Calculated properties

[DFT (r2SCAN)] NaAuO2 (C2/m), temperature: 300: r2SCAN Boltzmann-transport lattice thermal conductivity κ_l along the best-conducting direction at 300 K = 43.97 W m⁻¹ K⁻¹, lowest directional κ_L at 300 K (r2SCAN) = 3.74 W m⁻¹ K⁻¹, ratio of the largest to the smallest principal lattice thermal conductivity at 300 K calculated with r2SCAN = 11.8, isotope-pure κ_ph at T = 300 K, averaged over directions (BTE, r2SCAN) = 17.86 W m⁻¹ K⁻¹, mode-averaged phonon linewidth normalized by frequency at 300 K with the r2SCAN meta-GGA = 2.5 %, relative coherence contribution to the lattice thermal conductivity at 300 K (BTE, r2SCAN) = 1 %
[DFT (r2SCAN)] Sc2 Se4 Zn1 (#227), temperature: 300, grain: 50: r2SCAN Boltzmann-transport lattice thermal conductivity κ_l along the best-conducting direction at 300 K = 6.59 W m⁻¹ K⁻¹, worst-direction phonon thermal conductivity k_ph at 300 K (Boltzmann transport, r2SCAN) = 6.59 W m⁻¹ K⁻¹, max/min LTC anisotropy at 300 K (DFT-r2SCAN + BTE) = 1.00, isotope-pure κ_ph at T = 300 K, averaged over directions (BTE, r2SCAN) = 6.70 W m⁻¹ K⁻¹, mean phonon Γ/ω at 300 K (r2SCAN BTE) = 1.4 %, relative coherence contribution to the lattice thermal conductivity at 300 K (BTE, r2SCAN) = 4 %
[DFT (r2SCAN)] Cu1 Ga2 Ge2 P5 (#5), temperature: 300: r2SCAN Boltzmann-transport lattice thermal conductivity κ_l along the best-conducting direction at 300 K = 46.25 W m⁻¹ K⁻¹, worst-direction phonon thermal conductivity k_ph at 300 K (Boltzmann transport, r2SCAN) = 43.90 W m⁻¹ K⁻¹, max/min LTC anisotropy at 300 K (DFT-r2SCAN + BTE) = 1.05, isotope-pure κ_ph at T = 300 K, averaged over directions (BTE, r2SCAN) = 47.99 W m⁻¹ K⁻¹, mean phonon Γ/ω at 300 K (r2SCAN BTE) = 0.6 %, relative coherence contribution to the lattice thermal conductivity at 300 K (BTE, r2SCAN) = 0.0 %
[DFT (r2SCAN)] Na6 O5 Zr1 (#107): r2SCAN Boltzmann-transport lattice thermal conductivity κ_l along the best-conducting direction at 300 K = 3.72 W m⁻¹ K⁻¹, phonon mean-free-path at a normalised accumulated thermal conductivity of 0.5 at 300 K (Peierls–Boltzmann equation, r²SCAN) = 20.8 nm, isotope-pure κ_ph at T = 300 K, averaged over directions (BTE, r2SCAN) = 3.72 W m⁻¹ K⁻¹, r2SCAN BTE 4ph share of heat-carrying phonon scattering at T = 300 K = 8 %
[DFT (r2SCAN)] half-Heusler LiMgBi (F-43m), temperature: 300: r2SCAN Boltzmann-transport lattice thermal conductivity κ_l along the best-conducting direction at 300 K = 7.40 W m⁻¹ K⁻¹, worst-direction phonon thermal conductivity k_ph at 300 K (Boltzmann transport, r2SCAN) = 7.40 W m⁻¹ K⁻¹, max/min LTC anisotropy at 300 K (DFT-r2SCAN + BTE) = 1.00, isotope-pure κ_ph at T = 300 K, averaged over directions (BTE, r2SCAN) = 7.45 W m⁻¹ K⁻¹, mean phonon Γ/ω at 300 K (r2SCAN BTE) = 2.3 %, relative coherence contribution to the lattice thermal conductivity at 300 K (BTE, r2SCAN) = 1 %
[DFT (r2SCAN)] F6 Hf1 Li2 (#162), temperature: 300: r2SCAN Boltzmann-transport lattice thermal conductivity κ_l along the best-conducting direction at 300 K = 3.76 W m⁻¹ K⁻¹, isotope-pure κ_ph at T = 300 K, averaged over directions (BTE, r2SCAN) = 3.27 W m⁻¹ K⁻¹, r2SCAN BTE 4ph share of heat-carrying phonon scattering at T = 300 K = 10 %, phonon mean-free-path at a normalised accumulated thermal conductivity of 0.5 at 300 K (Peierls–Boltzmann equation, r²SCAN) = 9.1 nm
[r2SCAN+rVV10] Ge2 Se5 Tl2 (#15), temperature: 300: r2SCAN Boltzmann-transport lattice thermal conductivity κ_l along the best-conducting direction at 300 K = 0.32 W m⁻¹ K⁻¹, isotope-pure κ_ph at T = 300 K, averaged over directions (BTE, r2SCAN) = 0.29 W m⁻¹ K⁻¹, r2SCAN BTE 4ph share of heat-carrying phonon scattering at T = 300 K = 18 %, phonon mean-free-path at a normalised accumulated thermal conductivity of 0.5 at 300 K (Peierls–Boltzmann equation, r²SCAN) = 17.7 nm
[DFT (r2SCAN)] B8 Mg1 O6 (#12), temperature: 300: r2SCAN Boltzmann-transport lattice thermal conductivity κ_l along the best-conducting direction at 300 K = 28.64 W m⁻¹ K⁻¹, lowest directional κ_L at 300 K (r2SCAN) = 9.82 W m⁻¹ K⁻¹, ratio of the largest to the smallest principal lattice thermal conductivity at 300 K calculated with r2SCAN = 2.9, isotope-pure κ_ph at T = 300 K, averaged over directions (BTE, r2SCAN) = 20.74 W m⁻¹ K⁻¹, mode-averaged phonon linewidth normalized by frequency at 300 K with the r2SCAN meta-GGA = 1.0 %, relative coherence contribution to the lattice thermal conductivity at 300 K (BTE, r2SCAN) = 2 %
[DFT (r2SCAN)] Bi1 Dy1 Pb1 S4 (#62), temperature: 300: r2SCAN Boltzmann-transport lattice thermal conductivity κ_l along the best-conducting direction at 300 K = 1.15 W m⁻¹ K⁻¹, isotope-pure κ_ph at T = 300 K, averaged over directions (BTE, r2SCAN) = 0.74 W m⁻¹ K⁻¹, r2SCAN BTE 4ph share of heat-carrying phonon scattering at T = 300 K = 21 %, phonon mean-free-path at a normalised accumulated thermal conductivity of 0.5 at 300 K (Peierls–Boltzmann equation, r²SCAN) = 5.1 nm
[DFT (r2SCAN)] Be3 N4 W1 (#31), temperature: 300: r2SCAN Boltzmann-transport lattice thermal conductivity κ_l along the best-conducting direction at 300 K = 32.10 W m⁻¹ K⁻¹, isotope-pure κ_ph at T = 300 K, averaged over directions (BTE, r2SCAN) = 30.59 W m⁻¹ K⁻¹, r2SCAN BTE 4ph share of heat-carrying phonon scattering at T = 300 K = 3 %, phonon mean-free-path at a normalised accumulated thermal conductivity of 0.5 at 300 K (Peierls–Boltzmann equation, r²SCAN) = 131.0 nm
[DFT (r2SCAN)] K2 O4 U1 (#55), temperature: 300: r2SCAN Boltzmann-transport lattice thermal conductivity κ_l along the best-conducting direction at 300 K = 9.41 W m⁻¹ K⁻¹, lowest directional κ_L at 300 K (r2SCAN) = 2.04 W m⁻¹ K⁻¹, ratio of the largest to the smallest principal lattice thermal conductivity at 300 K calculated with r2SCAN = 4.6, isotope-pure κ_ph at T = 300 K, averaged over directions (BTE, r2SCAN) = 4.61 W m⁻¹ K⁻¹, mode-averaged phonon linewidth normalized by frequency at 300 K with the r2SCAN meta-GGA = 2.7 %, relative coherence contribution to the lattice thermal conductivity at 300 K (BTE, r2SCAN) = 5 %
[DFT (r2SCAN)] Ge1 O8 Zr3 (#215), temperature: 300: r2SCAN Boltzmann-transport lattice thermal conductivity κ_l along the best-conducting direction at 300 K = 7.70 W m⁻¹ K⁻¹, worst-direction phonon thermal conductivity k_ph at 300 K (Boltzmann transport, r2SCAN) = 7.70 W m⁻¹ K⁻¹, max/min LTC anisotropy at 300 K (DFT-r2SCAN + BTE) = 1.00, isotope-pure κ_ph at T = 300 K, averaged over directions (BTE, r2SCAN) = 7.79 W m⁻¹ K⁻¹, mean phonon Γ/ω at 300 K (r2SCAN BTE) = 1.6 %, relative coherence contribution to the lattice thermal conductivity at 300 K (BTE, r2SCAN) = 5 %
[DFT (r2SCAN)] BiCd2VO6 (Cmc21), temperature: 300: r2SCAN Boltzmann-transport lattice thermal conductivity κ_l along the best-conducting direction at 300 K = 2.78 W m⁻¹ K⁻¹, isotope-pure κ_ph at T = 300 K, averaged over directions (BTE, r2SCAN) = 2.05 W m⁻¹ K⁻¹, r2SCAN BTE 4ph share of heat-carrying phonon scattering at T = 300 K = 9 %, phonon mean-free-path at a normalised accumulated thermal conductivity of 0.5 at 300 K (Peierls–Boltzmann equation, r²SCAN) = 18.7 nm
[DFT (r2SCAN)] C3 Ca3 Co1 N3 (#176), temperature: 300: r2SCAN Boltzmann-transport lattice thermal conductivity κ_l along the best-conducting direction at 300 K = 2.85 W m⁻¹ K⁻¹, worst-direction phonon thermal conductivity k_ph at 300 K (Boltzmann transport, r2SCAN) = 1.49 W m⁻¹ K⁻¹, max/min LTC anisotropy at 300 K (DFT-r2SCAN + BTE) = 1.92, isotope-pure κ_ph at T = 300 K, averaged over directions (BTE, r2SCAN) = 1.96 W m⁻¹ K⁻¹, r2SCAN coherence fraction κ_C/(κ_P + κ_C) at 300 K = 20 %, r2SCAN BTE 4ph share of heat-carrying phonon scattering at T = 300 K = 33 %
[DFT (r2SCAN)] Cd5 O7 Rb4 (#15), temperature: 300: r2SCAN Boltzmann-transport lattice thermal conductivity κ_l along the best-conducting direction at 300 K = 1.01 W m⁻¹ K⁻¹, isotope-pure κ_ph at T = 300 K, averaged over directions (BTE, r2SCAN) = 0.93 W m⁻¹ K⁻¹, r2SCAN BTE 4ph share of heat-carrying phonon scattering at T = 300 K = 13 %, phonon mean-free-path at a normalised accumulated thermal conductivity of 0.5 at 300 K (Peierls–Boltzmann equation, r²SCAN) = 6.6 nm
[DFT (r2SCAN)] Tl2HgS2 (P21/c), temperature: 300: r2SCAN Boltzmann-transport lattice thermal conductivity κ_l along the best-conducting direction at 300 K = 0.57 W m⁻¹ K⁻¹, isotope-pure κ_ph at T = 300 K, averaged over directions (BTE, r2SCAN) = 0.44 W m⁻¹ K⁻¹, r2SCAN BTE 4ph share of heat-carrying phonon scattering at T = 300 K = 22 %, phonon mean-free-path at a normalised accumulated thermal conductivity of 0.5 at 300 K (Peierls–Boltzmann equation, r²SCAN) = 2.8 nm
[r2SCAN+rVV10] B2 Ra1 S4 (#79), temperature: 300: r2SCAN Boltzmann-transport lattice thermal conductivity κ_l along the best-conducting direction at 300 K = 15.67 W m⁻¹ K⁻¹, lowest directional κ_L at 300 K (r2SCAN+vdW) = 1.92 W m⁻¹ K⁻¹, κ_L,max/κ_L,min (r2SCAN+vdW, 300 K) = 8.2, isotope-pure κ_ph at T = 300 K, averaged over directions (BTE, r2SCAN) = 6.67 W m⁻¹ K⁻¹, mean fractional phonon linewidth ⟨Γ/ω⟩ at T = 300 K from vdW-corrected r²SCAN = 1.7 %, relative coherence contribution to the lattice thermal conductivity at 300 K (BTE, r2SCAN) = 3 %
[r2SCAN+rVV10] Ba3MoO3N2 (Fmm2), temperature: 300: r2SCAN Boltzmann-transport lattice thermal conductivity κ_l along the best-conducting direction at 300 K = 1.30 W m⁻¹ K⁻¹, worst-direction phonon thermal conductivity k_ph at 300 K (Boltzmann transport, r2SCAN) = 1.15 W m⁻¹ K⁻¹, max/min LTC anisotropy at 300 K (DFT-r2SCAN + BTE) = 1.13, isotope-pure κ_ph at T = 300 K, averaged over directions (BTE, r2SCAN) = 1.24 W m⁻¹ K⁻¹, mean fractional phonon linewidth ⟨Γ/ω⟩ at T = 300 K from vdW-corrected r²SCAN = 6.5 %, proportion of κ_lat due to interband phonon tunnelling at 300 K (r2SCAN with vdW interactions) = 34 %
[DFT (r2SCAN)] Cu2 Li3 N3 Sr2 (#65), temperature: 300: r2SCAN Boltzmann-transport lattice thermal conductivity κ_l along the best-conducting direction at 300 K = 15.32 W m⁻¹ K⁻¹, isotope-pure κ_ph at T = 300 K, averaged over directions (BTE, r2SCAN) = 8.59 W m⁻¹ K⁻¹, r2SCAN BTE 4ph share of heat-carrying phonon scattering at T = 300 K = 18 %, phonon mean-free-path at a normalised accumulated thermal conductivity of 0.5 at 300 K (Peierls–Boltzmann equation, r²SCAN) = 14.6 nm
[DFT (r2SCAN)] ZnRh2O4 spinel, temperature: 300: r2SCAN Boltzmann-transport lattice thermal conductivity κ_l along the best-conducting direction at 300 K = 52.57 W m⁻¹ K⁻¹, isotope-pure κ_ph at T = 300 K, averaged over directions (BTE, r2SCAN) = 54.78 W m⁻¹ K⁻¹, r2SCAN BTE 4ph share of heat-carrying phonon scattering at T = 300 K = 6 %, phonon mean-free-path at a normalised accumulated thermal conductivity of 0.5 at 300 K (Peierls–Boltzmann equation, r²SCAN) = 180.9 nm
[DFT (r2SCAN)] cubic perovskite CsCaF3 (Pm-3m), temperature: 300: r2SCAN Boltzmann-transport lattice thermal conductivity κ_l along the best-conducting direction at 300 K = 2.91 W m⁻¹ K⁻¹, worst-direction phonon thermal conductivity k_ph at 300 K (Boltzmann transport, r2SCAN) = 2.91 W m⁻¹ K⁻¹, max/min LTC anisotropy at 300 K (DFT-r2SCAN + BTE) = 1.00, isotope-pure κ_ph at T = 300 K, averaged over directions (BTE, r2SCAN) = 2.92 W m⁻¹ K⁻¹, mean phonon Γ/ω at 300 K (r2SCAN BTE) = 4.7 %, relative coherence contribution to the lattice thermal conductivity at 300 K (BTE, r2SCAN) = 10 %
[r2SCAN+rVV10] beta-SrBr2, temperature: 300: r2SCAN Boltzmann-transport lattice thermal conductivity κ_l along the best-conducting direction at 300 K = 1.73 W m⁻¹ K⁻¹, worst-direction phonon thermal conductivity k_ph at 300 K (Boltzmann transport, r2SCAN) = 1.73 W m⁻¹ K⁻¹, max/min LTC anisotropy at 300 K (DFT-r2SCAN + BTE) = 1.00, isotope-pure κ_ph at T = 300 K, averaged over directions (BTE, r2SCAN) = 1.73 W m⁻¹ K⁻¹, mean phonon Γ/ω at 300 K (r2SCAN BTE) = 6.6 %, relative coherence contribution to the lattice thermal conductivity at 300 K (BTE, r2SCAN) = 11 %
[DFT (r2SCAN)] O2 Zr1 (#137), temperature: 300, grain: 20: r2SCAN Boltzmann-transport lattice thermal conductivity κ_l along the best-conducting direction at 300 K = 6.09 W m⁻¹ K⁻¹, worst-direction phonon thermal conductivity k_ph at 300 K (Boltzmann transport, r2SCAN) = 4.41 W m⁻¹ K⁻¹, max/min LTC anisotropy at 300 K (DFT-r2SCAN + BTE) = 1.38, isotope-pure κ_ph at T = 300 K, averaged over directions (BTE, r2SCAN) = 5.55 W m⁻¹ K⁻¹, mean phonon Γ/ω at 300 K (r2SCAN BTE) = 5.1 %, relative coherence contribution to the lattice thermal conductivity at 300 K (BTE, r2SCAN) = 9 %
[DFT (r2SCAN)] ordered LaGa0.5Al0.5O3 (#148), temperature: 300, grain: 20: r2SCAN Boltzmann-transport lattice thermal conductivity κ_l along the best-conducting direction at 300 K = 5.48 W m⁻¹ K⁻¹, isotope-pure κ_ph at T = 300 K, averaged over directions (BTE, r2SCAN) = 4.75 W m⁻¹ K⁻¹, r2SCAN BTE 4ph share of heat-carrying phonon scattering at T = 300 K = 13 %, phonon mean-free-path at a normalised accumulated thermal conductivity of 0.5 at 300 K (Peierls–Boltzmann equation, r²SCAN) = 4.4 nm
[r2SCAN+U] Co2 Ni1 O6 Sr1 (#162), temperature: 300: r2SCAN Boltzmann-transport lattice thermal conductivity κ_l along the best-conducting direction at 300 K = 47.09 W m⁻¹ K⁻¹, lowest directional κ_L at 300 K (r2SCAN) = 9.16 W m⁻¹ K⁻¹, ratio of the largest to the smallest principal lattice thermal conductivity at 300 K calculated with r2SCAN = 5.1, isotope-pure κ_ph at T = 300 K, averaged over directions (BTE, r2SCAN) = 35.52 W m⁻¹ K⁻¹, mean phonon Γ/ω at 300 K (r2SCAN BTE) = 0.5 %, phonon mean-free-path at a normalised accumulated thermal conductivity of 0.5 at 300 K (Peierls–Boltzmann equation, r²SCAN) = 37.7 nm